Q: What does r2SCAN give for a magnesium dopant on an indium site neighboring an interstitial hydrogen atom in zincblende indium(III) phosphide (charge state 0)?
A: The Bader charge of P (one atom 2.4 Å from the defect's centre) is -0.08 e, the Bader charge of P (mean over 3 atoms 2.8 Å from the defect's centre) is -1.10 e, the Bader charge of In (mean over 3 atoms 3.9 Å from the defect's centre) is 0.82 e, the Bader charge of In (mean over 4 atoms 4.2 Å from the defect's centre) is 0.83 e and the Bader charge of In (mean over 3 atoms 4.6 Å from the defect's centre) is 0.81 e.